First-principles data

Crystal, Symmetry, Case, Theory, Result
ZrAgAl, P-6m2, "(11-20) surface, 6.7 Å film", r2SCAN, average nearest-neighbor distance 2.745 angstrom; distance between the top and bottom atomic planes of the slab 4.702 angstrom; minimum interatomic distance 2.624 angstrom
Ta4Nb5Rh, P4/mmm, "(110) surface, 9.2 Å thin film", HSE06, computed E_gap 0.0 eV
RbO8, P-1, "point defect Ba(Rb), 16.7% Ba-doped", rVV10, DOS within ~0.4 eV of EF 0.388 states/eV per atom
Ta4CoSi, P4/mcc, "(101) surface, 7.7 Å thin film", HISS, DOS within ~0.2 eV of EF 0.541 states/eV per atom